First-principles data

Within GFN1-xTB (tight binding), Ga$_{6}$AlInN$_{8}$ [Cm, no. 8] is found to have a mixing energy relative to Ga$_{3}$AlN$_{4}$ and Ga$_{3}$InN$_{4}$ in the Cm structure of -11.33 meV atom⁻¹.